First-principles data

Sr2NbWO6 (strontium niobium tungsten oxide) (#83), under 8 GPa / PET-OMat-S (machine-learned potential) / atomic volume: 13 Å3/atom